Computed values

| Crystal | Symmetry | Functional | Result |
|---|---|---|---|
| NiPd6Au2 intermetallic | Fmmm | r2SCAN meta-GGA | total DOS at the Fermi energy calculated with SOC 0.84 per eV per atom |
| Y3HfRu4 | R-3m | r2SCAN meta-GGA | total DOS at the Fermi energy calculated with SOC 0.55 per eV per atom; cohesive energy with SOC 5.76 eV/atom |